We ran r2SCAN on the N interstitial at the coincidence-lattice interface between Si-terminated CoSi<sub>2</sub>(111) and Ru(0001) (one solute atom per 0.86 nm², with Ru strained 2% and 2% to fit a 7:13 surface-cell match at 5.2° rotation) (remark: not checked against measurements; an idealized interface, with no sites tried inside the Ru; the conductor would break within itself first) and found that its free-surface segregation energy from its most stable form, which pushes one Co off its site into an interstice, in bulk CoSi2 (negative if bound) (solute on the Ru fracture surface) is -2.69 eV.